Simulation summary

CCSD(T)//ωB97X-D3(BJ) run on gas-phase dissociative ionization e⁻ + GeH2MeCl → GeHMeCl⁺ + H + 2 e⁻ (remark: not checked against measurements) finished: Eth (thermochemical, 0 K) = 10.98 eV
one-shot HSE06 on r2SCAN+rVV10 orbitals and geometries run on free-standing HfO2 slab (parent phase: tetragonal P42/nmc, orientation: (112), cation layers: 12), indexing cell: 3.6 × 3.6 × 5.2 Å, adsorbates: none, symmetry: constrained (remark: not checked against measurements; keeps its phase only while its symmetry is held; the k-mesh can miss a band edge) finished: bulk-referenced electron affinity (average of the two surfaces) = 0.50 eV
rev-vdW-DF2//r2SCAN+rVV10 run on m-HfO2(-111) fluorinated to 18.3 F per nm², reaction Hf(OCH3)3* + F* + Si(CH3)3(OCH3)(g) → Hf(OCH3)4* + SiF(CH3)3(g) at a top Hf atom (originally bonded to already come out onto the surface, 6.3 Å from its site, and has 6 F), reconstructed surface, 1.31 nm² cell (remark: not checked against measurements; includes a rearrangement of the surface; the surface has many rebuilt forms, and lower ones may exist; the surface is metastable, as it has a lower form) finished: ΔE of ligand uptake = -0.27 eV
PBEsol on rescaled r2SCAN geometries run on cubic NiAl (Pm-3m), one S atom captured by the Al monovacancy, 8 Ni and 6 Al around S, counting Al vacancy formation relative to pure Al, S supplied by H2S with loss of H2 (remark: not checked against measurements) finished: heat of solution without zero-point correction = 2.38 eV, solution energy including r2SCAN zero-point energy = 2.26 eV
GGA-PBEsol run on perovskite modification of SrTiO3, (111) film coherently strained to CaRuO3, space group P-1 (remark: not checked against measurements) finished: E(strained) − E(stress-free) = 57.8 meV per formula unit, average in-plane stress (tensile positive) = -7.8 GPa, misfit strain um (biaxial, um > 0 for tension) = -2.17 %
r²SCAN run on Ge-I, pair made of an interstitial F atom and an interstitial O atom, at the measured lattice, charge +1, atom: F with 2 Ge at 1.88 to 1.99 Å, part of the defect finished: ground-state Bader charge of F = -0.75 e
r2SCAN+rVV10 run on Pt(111) with a terrace O coverage of 0.9 nm⁻², etch step *Pt + *O → PtO(g) (the Pt is an adatom, and takes O from the terrace), 1.07 nm² surface cell (remark: its electronic state is in doubt; the open-shell product is less sure) finished: zero-point energy correction to the reaction energy, products separated = -0.05 eV
HSE06 run on O vacancy near the amorphous Al2O3/amorphous InGaZn4O7 interface, 0.2 Å into the amorphous Al2O3 from interface 1, at a site bonded to 1 Al + 1 Ga + 2 Zn, Fermi level at the VBM of amorphous InGaZn4O7, against O2 molecules (remark: one site in one model; a nearby site is lower; a lower state of another sort isn't counted; not converged with the cell's size; a lower structure may be missing; not checked against measurements) finished: formation energy of the +2 charge state = -0.41 eV
HSE06 on r2SCAN geometries run on a-InGaZnO (In:Ga:Zn = 2:1:1), O atom (bonded to 2 In and 1 Ga; to 3 In and 1 Ga without the defect; 3.38 Å from the defect) at interstitial H (charge -1; as a hydroxyl; nearest metals Zn at 2.5 Å, Zn at 2.6 Å, Ga at 2.7 Å, In at 2.8 Å and Ga at 3.0 Å) (remark: such values missed their lab check; a learned potential made the glass; the structure isn't a minimum in HSE06; metals trap two of the electrons, and in HSE06 such forms are almost never as stable as charge +1; includes a lasting rearrangement of the glass) finished: ¹⁷O C_Q = 4.32 MHz
rev-vdW-DF2//r2SCAN+rVV10 run on initially bare amorphous InGaZnO4, after replacing 6.0 O per nm² by 2 Cl each, removal of one surface atom as ZnCl2(g), 1.16 nm² cell (remark: not checked against measurements; a rebuilt layer, which a real surface needn't reach; an upper bound; one patch of a glass that a learned potential made) finished: E_removal (easiest site found, any ligands from the surface) = 1.54 eV
PBE0-D3(BJ) on r2SCAN+rVV10 geometries run on amorphous phase of Al2O3, reaction Al-O + H2 → Al-H + H-O of one molecule with one Al-O bond, attack on the Al of one AlO5 unit, at a 1.83 Å bond selected for a low-lying TS and product, leaving O shared by 3 Al at 118° and 148° to that bond (remark: a learned potential made the glass) finished: calculated supercell bandgap at the Γ point prior to insertion of the molecule = 6.23 eV, calculated Γ-point electronic gap of the cell in the initial state (molecule in place, not yet reacted) = 6.34 eV, calculated HOMO–LUMO gap of the transition-state cell at Γ = 6.31 eV, calculated product-state energy gap of the cell at the Gamma point = 5.69 eV
RPBE run on interstitial O at the coincidence interface of tetragonal MoSi2(110) with β-Si3N4(0001), one solute atom per 0.53 nm², matched at 3:1 surface cells, rotated by 29.9°, Si3N4 strained by 3.1% and 2.8% (remark: not checked against measurements; an idealized interface, with no sites tried inside the Si3N4) finished: energy of the solute at its most stable segregation site minus that at an interstitial site in bulk MoSi2 = -3.63 eV
rev-vdW-DF2 run on elementary step AlClI3* + * → AlI3* + Cl* on θ-CuAl2(001) with Al termination (remark: this method puts whole depositions too far uphill; an adsorbate has partly split) finished: energy change of the surface reaction, each species adsorbed on its own = -0.19 eV
r²SCAN run on GaN (P63mc), wurtzite structure, in biaxial tension in (11-20), equal strains in the plane, free along its normal (remark: past the first instability in r2SCAN) finished: in-plane normal stress in the [0001] direction at the highest stress (tensile positive, compressive negative) = 32.9 GPa, tension-positive in-plane direct stress at right angles to [0001] at the highest stress reached = 36.5 GPa, minimum Ga–N distance at maximum stress among atoms that are neighbors in the unstrained crystal = 1.99 Å, largest separation of initially neighbouring gallium and nitrogen atoms at the highest stress reached = 2.32 Å
rev-vdW-DF2 run on cleavage of bromine from surface-bound Al(CH3)Br, with Al(CH3) and Br both staying adsorbed, on Al3Ti(110) terminated by aluminum (remark: this method missed its lab check; the top lies below the separated reactants or products) finished: energy barrier for the surface reaction from the adsorbed initial state = 0.14 eV
TASK on r2SCAN geometries run on Hf-doped InGaZnO4 (R3m, 4% of Ga sites, 4.9×10²⁰ cm⁻³), crystalline, Ga and Zn in distinct layers, ordered neutral dopants, lattice constants fixed at pristine r2SCAN values, SOC neglected (remark: the same calculation in HSE06 missed its lab check) finished: rigid-band optical mass m*_opt along c of the undoped crystal at matched electron density = 0.376 m_e, optical effective mass perpendicular to the c axis (undoped host, rigid bands, same electron concentration) = 0.366 m_e
r²SCAN run on fcc Al grain boundary (Σ13, symmetric tilt, rotation axis [001], GB plane (510)) (remark: not checked against measurements; the work of separation may be too high) finished: ideal work of separation = 1.64 J/m²
transition-state theory on HSE06-D3(BJ)//r2SCAN+rVV10 run on amorphous TiO2 with 4.1 OH per nm², H2 adsorbed on a full inhibitor layer of butylphosphonic acid (bound by BuPO3H2 + OH* → PC4H10O3* + H2O; 3.4 per nm²), 1.46 nm² cell, gas at 10 Pa (remark: r2SCAN+rVV10 missed its lab check on layers' densities and losses; one patch of a glass that a learned potential made) finished: log₁₀ of the equilibrium fractional surface coverage of the undissociated molecule at 250 °C, reactions excluded = -6.8
HSE06 on r2SCAN geometries run on a-InGaZnO (In:Ga:Zn = 2:2:1), Zn atom (bonded to 4 O at 1.95 to 2.01 Å), quenched sample no. 5, free of defects (remark: such values missed their lab check; a learned potential made the glass) finished: ⁶⁷Zn NQCC (C_Q) = 19.2 MHz
rev-vdW-DF2 run on the reaction Ru(C2H5)Cp(CO)* → RuCp(CO)* + C2H5* on Ru(10-11) (remark: the barrier may be far too high, as the path may not begin at the reactant's lowest pose; the path may not begin at the reactant's pose) finished: Ru-C separation at the saddle point for the dissociating bond = 2.36 Å, magnitude of the imaginary vibrational wavenumber at the saddle point, slab kept rigid = 260 1/cm, q_Bader(ads) at the TS = -0.80 e, zero-point energy correction to the forward activation energy = -0.09 eV
r2SCAN on HSE06 geometries run on β-Si3N4, pair made of a N vacancy and an interstitial H atom, charge -1, spin 1/2, on the N site with 3 Si at a mean 1.74 Å, about C1 symmetry, nucleus: N with 3 Si at 1.71 to 1.77 Å, 3.91 Å from the atom with the most spin (remark: this charge is never the stable one; in a test radical the isotropic part was over 25% off the all-electron value) finished: isotropic part of the nitrogen-14 hyperfine tensor = 26.4 MHz, ¹⁴N anisotropic hyperfine constant b (A∥ = a + 2b) = 1.94 MHz
HSE06 run on wurtzite AlN (P63mc), interstitial Ar (remark: the carriers may be the host's own; a lower state may be missing; not converged with the cell's size; this method missed its lab check on levels) finished: ZPL position for electron capture by a center of charge +1 = 3.95 eV, structural relaxation energy after a defect of charge +1 captures an electron = 1.16 eV, mean phonon energy Eph for capture of an electron by the +1 charge state = 86 meV, lower-bound estimate of the Huang–Rhys parameter S for electron trapping in charge state +1 = 13.4, classical ΔEb for nonradiative electron capture at charge +1 = 1.68 eV, peak emission energy Eem for electron capture at charge +1 (if radiative) = 2.79 eV
PBE0-D3(BJ)//ωB97X-D3(BJ) run on gaseous IrCl(NH2)⁺, triplet, cation of: amidochloroiridium finished: electronic energy of the quintet relative to the triplet = 0.45 eV
rev-vdW-DF2 run on transfer of one H atom from adsorbed Cp to the W(110) surface to leave adsorbed cyclo[CCHCHCHCH] (remark: this method missed its lab check) finished: energy barrier for the surface reaction from the adsorbed initial state = 0.91 eV